{"compound": "(111) surface of germanium with one H atop every top-layer Ge atom", "system": "etch step (*Ge)GeCl3 + Cl(g) → *Ge• + GeCl4(g) (Cl• breaking the last Ge-Ge back bond; once the site has reacted with 2 HCl), 1.25 nm² surface cell", "method": "RPBE//r²SCAN+rVV10", "remark": "not checked against measurements; its electronic state is in doubt", "product desorption energy [eV]": -0.28}